Formula & Space group & Method & E$_{form}$ [eV atom⁻¹] \\
\hline
CsKLiGaF$_{6}$ & F-43m & DFT (r2SCAN) & -3.0 \\
Sn$_{6}$TaOF$_{15}$ & Cc & r2SCAN+rVV10 & -2.7 \\
In3Se3Br & P3m1 & r2SCAN+rVV10 & -0.7 \\
Ra$_{2}$CuCd & Pmmm & DFT (r2SCAN) & -0.1 \\